r²SCAN run on SnNi2Sr2Ge3 (space group Cm, monoclinic) finished: density of states within about 0.4 eV of the Fermi level = 0.464 states/eV per atom
TM run on GaPtAg6 (space group P4/mmm) finished: density of states within about 0.4 eV of the Fermi level = 0.305 states/eV per atom
rMS-RPBEl run on rock-salt ScN (space group Fm-3m, cubic), Re atom occupying a Sc lattice site, 3.7% Re (remark: doubtful: the cells may be in different spin or electronic states, so their differences needn't come from the stated change) finished: density of states within about 0.4 eV of the Fermi level = 0.121 states/eV per atom
HSE06 run on Cu2CaO3 (space group Pmmn, orthorhombic), H atom occupying an O lattice site (4-fold site), 4.17% H (remark: doubtful: the cells may differ in a second way, such as a distortion that only some of them made, so their differences needn't come from the stated change) finished: density of states within about 0.4 eV of the Fermi level = 0.153 states/eV per atom
HSE06 run on CuPt2 (space group C2/m, monoclinic) finished: density of states within about 0.4 eV of the Fermi level = 0.526 states/eV per atom
r²SCAN run on Al3RuHf2 (space group R-3m, rhombohedral) finished: density of states within about 0.4 eV of the Fermi level = 0.697 states/eV per atom
HSE06 run on Nb2Ti5HfN8 (space group I4/mmm, tetragonal), Fe atom occupying a Ti lattice site (site 1 of 2), 20% Fe (remark: doubtful) finished: density of states within about 0.4 eV of the Fermi level = 0.326 states/eV per atom, spin polarisation near the Fermi level = 0.72 %, net spin moment of the cell = 3.56 μB, largest spin moment on one atom = 3.438 μB
N12 run on Ni7Ca3B2 (space group C2/m, monoclinic), Co atom occupying a Ni lattice site (12-fold site), 1 in 21 finished: density of states within about 0.4 eV of the Fermi level = 0.467 states/eV per atom
LDA run on Ni5Pt2Fe2Mn (space group P4mm, tetragonal) finished: density of states within about 0.4 eV of the Fermi level = 1.352 states/eV per atom, spin polarisation near the Fermi level = -9.51 %, largest spin moment on one atom = 2.481 μB
optB88-vdW run on Al3Ni2Rh (space group P4/mmm, tetragonal) finished: density of states within about 0.4 eV of the Fermi level = 0.409 states/eV per atom
r²SCAN run on Ta4BaO6 (space group P4/mmm, tetragonal) finished: density of states within about 0.4 eV of the Fermi level = 0.185 states/eV per atom
SG4 run on Al2CuZr (space group P4/mmm, tetragonal), neutral C in an interstitial position, 32-atom cell finished: density of states within about 0.4 eV of the Fermi level = 0.363 states/eV per atom
MS1 run on Ti5Se4 (space group I4/m, tetragonal), Pb atom occupying a Ti lattice site (7-fold site), 1 in 15 finished: density of states within about 0.4 eV of the Fermi level = 0.649 states/eV per atom
PBEsol run on Zn7Ag2Ca3 (space group C2/m, monoclinic) finished: density of states within about 0.4 eV of the Fermi level = 0.455 states/eV per atom
rVV10 run on Pt2SnTiSe8 (space group C2/m, monoclinic), neutral Pt antisite on the Se site (site 3 of 4), 24-atom cell (remark: doubtful: it relaxed to a cell whose proportions differ from the given one's by over 8%) finished: density of states within about 0.4 eV of the Fermi level = 0.406 states/eV per atom
HSE06 run on GaZn7Ag3Sr3 (space group P1, triclinic), close pair finished: density of states within about 0.4 eV of the Fermi level = 0.363 states/eV per atom
MS1 run on Ta5Te4 (space group I4/m, tetragonal) finished: density of states within about 0.4 eV of the Fermi level = 0.562 states/eV per atom
LAK run on Al4ZrHf (space group F-43m, cubic), W atom occupying a Zr lattice site, 1 in 4 finished: density of states within about 0.4 eV of the Fermi level = 0.382 states/eV per atom
PBEsol run on TiW2HfO8 (space group Cmm2, orthorhombic), H atom occupying an O lattice site (site 1 of 4), 6.25% H finished: density of states within about 0.4 eV of the Fermi level = 0.391 states/eV per atom
vdW-DF-cx run on Nb4TaSi3 (space group C2/c, monoclinic), neutral Nb antisite on the Ta site, 32-atom cell finished: density of states within about 0.4 eV of the Fermi level = 0.561 states/eV per atom
HSE06 run on Ni2WTiSi2 (space group P21/m, monoclinic), Cu atom occupying a Ni lattice site (site 2 of 2), 1 in 8 finished: density of states within about 0.4 eV of the Fermi level = 0.394 states/eV per atom
HISS run on W4AlSe8 (space group F-43m) finished: density of states within about 0.4 eV of the Fermi level = 0.543 states/eV per atom
r²SCAN run on Ga3In3N4As2 (space group P3m1, trigonal), neutral As antisite on the Ga site (site 2 of 3), 36-atom cell finished: density of states within about 0.4 eV of the Fermi level = 0.135 states/eV per atom
r²SCAN run on A15 AlNb3, Cu atom occupying a Nb lattice site, 1 in 24 finished: density of states within about 0.4 eV of the Fermi level = 0.984 states/eV per atom
SOGGA run on FeYb2S4 (space group I41/amd, tetragonal), Cu atom occupying a Fe lattice site, 1 in 4 (remark: 4f moments left out) finished: density of states within about 0.4 eV of the Fermi level = 0.393 states/eV per atom, spin polarisation near the Fermi level = -86.39 %, net spin moment of the cell = 13 μB, largest spin moment on one atom = 3.305 μB
r2SCAN+rVV10 run on Ag5IrSc6 (space group C2/m, monoclinic) finished: density of states within about 0.4 eV of the Fermi level = 0.721 states/eV per atom
r²SCAN run on GaZnMg6 (space group Amm2, orthorhombic), Cd atom occupying a Ga lattice site, 1 in 8 finished: density of states within about 0.4 eV of the Fermi level = 0.343 states/eV per atom
MS-PBEl run on Cd4NbTa5 (space group Cmmm, orthorhombic) finished: density of states within about 0.4 eV of the Fermi level = 0.533 states/eV per atom
PBEsol run on AlIn5N3As3 (space group Cm, monoclinic), Si atom occupying an As lattice site (site 2 of 3), 1 in 9 finished: density of states within about 0.4 eV of the Fermi level = 0.100 states/eV per atom
rev-vdW-DF2 run on φ-In2Ag (remark: doubtful) finished: density of states within about 0.4 eV of the Fermi level = 0.369 states/eV per atom
SCAN+rVV10 run on Ta3Ti2VC6 (space group P-1) finished: density of states within about 0.4 eV of the Fermi level = 0.343 states/eV per atom
PBEsol run on GaPd2Sc2 (space group Immm, orthorhombic), neutral interstitial Ga, 30-atom cell finished: density of states within about 0.4 eV of the Fermi level = 0.660 states/eV per atom